DFT results

Compound	System	Method	Remark	Arrhenius activation energy for reaction from the adsorbed state (250 °C) [eV]	log k (base 10, k in s⁻¹) for the surface reaction from the adsorbed state at 250 °C	log10(k_−1/s⁻¹) for the reverse step at 250 °C	log10 of the reaction probability at 250 °C
amorphous Si3N4 functionalized with fluorine at 4.3 atoms/nm² and NH at 4.3 groups/nm²	reaction RuO4 → RuO3* + O* (with further changes of bonds, opening one of the surface's Si-N bonds), supercell area 1.16 nm², p_gas = 10 Pa	transition-state theory on optB88-vdW//r2SCAN+rVV10	r2SCAN+rVV10 missed its lab check on sticking probabilities; a higher saddle may lie on the way; an unconfirmed saddle; an upper limit; its edge-sharing tetrahedra may be unusually reactive; one patch of a glass that a learned potential made; the slab has a lower form; with estimated vibrations	1.05	1.0	-2.0	-9.3